Simulation summary

the reaction SiF3N(CH3)2* → SiF2N(CH3)2* + F* on Mo/Si-terminated tetragonal MoSi2(110) | RPBE//rev-vdW-DF2 (remark: DFT didn't follow the whole path) | apparent activation energy relative to the gas-phase reactant: 1.00 eV